First-principles data

AlMg14CuO16 in #47 | r2SCAN + spin-orbit coupling (remark: The undoped crystal's own electrons and holes change the coefficient by 10 μV/K or more up to 10¹⁸ per cm³ at 900 K, and the second set's often at heavier doping and lower temperature too. Those values hang on the gap, and on giving electrons and holes the same relaxation time. r2SCAN usually makes a gap too narrow. HSE06 gives these bands a gap of 2.64 eV) | ni(900 K) 7.1e+16 cm^-3
diamond-cubic germanium, electrons in the conduction band | r2SCAN + spin-orbit coupling (remark: The undoped crystal's own electrons and holes change the coefficient by 10 μV/K or more up to 10¹⁸ per cm³ at 600 K and up to 10¹⁹ at 900 K, and the second set's often at heavier doping and lower temperature too. Those values hang on the gap, and on giving electrons and holes the same relaxation time. r2SCAN usually makes a gap too narrow. HSE06 gives these bands a gap of 0.69 eV) | thermopower at 600 K for a doping level of 1e+18 cm⁻³ -332 μV K⁻¹ | thermopower at 600 K for a doping level of 1e+19 cm⁻³ -303 μV K⁻¹ | thermopower at 600 K for a doping level of 1e+20 cm⁻³ -136 μV K⁻¹
tantalum oxide phosphate in #62, p-type transport | HSE06 + spin-orbit coupling | thermopower at 900 K for a doping level of 1e+18 cm⁻³ 767 μV K⁻¹ | thermopower at 900 K for a doping level of 1e+19 cm⁻³ 568 μV K⁻¹ | thermopower at 900 K for a doping level of 1e+20 cm⁻³ 370 μV K⁻¹ | thermopower at 900 K for a doping level of 1e+21 cm⁻³ 166 μV K⁻¹
ScVSbO6 in C2/c, at 300 K | r2SCAN+U | upper cut-off frequency enclosing 50% of the integrated spectral thermal conductivity κ(ω) 76 cm-1 | upper cut-off frequency enclosing 90% of the integrated spectral thermal conductivity κ(ω) 214 cm-1
BeCd4S5 in #82 | r2SCAN meta-GGA | average ħω_LO 38 meV
ZnCaSrP2 in #36, at 600 K | r2SCAN meta-GGA | third- to second-order force ratio F3/F2 in percent at classical thermal displacements 25 | percent 4-phonon contribution to τ⁻¹ of heat-carrying phonons 10 | off-diagonal contribution to lattice thermal conductivity in percent 14
GeAs4S8 in #216 | r2SCAN meta-GGA | powder SHG coefficient 16.0 pm/V | largest nonlinear optical coefficient d with fundamental and second harmonic polarised in the same direction 21.8 pm/V | index of refraction 3.224 | nonlinear optical Miller delta δM 0.019 pm/V
In4CuAg3Te8 in #81 | r2SCAN+rVV10 and r2SCAN | highest electromechanical coupling k² in the thickness-shear mode 0.3 % | maximum e31,f 0.09 C/m2 | largest piezoelectric energy harvesting (PEH) figure of merit 0.07 GPa
BeB2C2 in Pmmn | r2SCAN meta-GGA (remark: without LO-TO splitting) | highest optical phonon frequency at Γ 1271 cm-1
Cu2O in Imma, holes | HSE06 + spin-orbit coupling | thermopower at 900 K for a doping level of 1e+18 cm⁻³ -153 μV K⁻¹ | thermopower at 900 K for a doping level of 1e+19 cm⁻³ 566 μV K⁻¹ | thermopower at 900 K for a doping level of 1e+20 cm⁻³ 415 μV K⁻¹ | thermopower at 900 K for a doping level of 1e+21 cm⁻³ 230 μV K⁻¹
spinel MgY2Se4, at 600 K | r2SCAN+rVV10 | third- to second-order force ratio F3/F2 in percent at classical thermal displacements 28 | percent 4-phonon contribution to τ⁻¹ of heat-carrying phonons 20 | off-diagonal contribution to lattice thermal conductivity in percent 9
Sn2B2O5 in P1 | r2SCAN meta-GGA (remark: signs depend on the cell's orientation) | second-harmonic generation coefficient d11 3.23 pm/V | second-harmonic generation coefficient d33 -2.90 pm/V | second-harmonic generation coefficient d12 -1.52 pm/V | second-harmonic generation coefficient d13 1.31 pm/V | second-harmonic generation coefficient d22 -1.13 pm/V | second-harmonic generation coefficient d16 0.81 pm/V
RuAsO4 in #109, at 300 K | r2SCAN meta-GGA | κph 14 W/(m·K) | κL (isotopically pure) 14 W/(m·K) | κ_lat (grain size 100 nm) 8.8 W/(m·K) | phononic thermal diffusivity 4.6 mm²/s | constant-volume heat capacity 2.99 MJ/(m³ K) | heat-capacity-weighted anharmonic phonon linewidth as a percentage of frequency 1.4
LaRbO2 in #166, electrons in the conduction band | r2SCAN + spin-orbit coupling | thermopower at 600 K for a doping level of 1e+18 cm⁻³ -639 μV K⁻¹ | thermopower at 600 K for a doping level of 1e+19 cm⁻³ -441 μV K⁻¹ | thermopower at 600 K for a doping level of 1e+20 cm⁻³ -248 μV K⁻¹ | thermopower at 600 K for a doping level of 1e+21 cm⁻³ -91 μV K⁻¹
Ni2P5O15 in #13 | r2SCAN+U | phonon band center 510 cm-1 | Debye temperature ΘD based on the mean phonon frequency ⟨ω⟩ 978 K | widest phononic band gap 91 cm-1 | zero-point vibrational energy 94.8 meV/atom | specific heat at constant volume at 298 K 0.684 J/(g K)
PrBa2SbO6 in #225, p-type transport | r2SCAN + spin-orbit coupling | thermopower at 600 K for a doping level of 1e+18 cm⁻³ 831 μV K⁻¹ | thermopower at 600 K for a doping level of 1e+19 cm⁻³ 633 μV K⁻¹ | thermopower at 600 K for a doping level of 1e+20 cm⁻³ 435 μV K⁻¹ | thermopower at 600 K for a doping level of 1e+21 cm⁻³ 238 μV K⁻¹